1. Mg₂Cd₃S₂Te₃ in Imm2: mBEEF volume 30.4 A^3/atom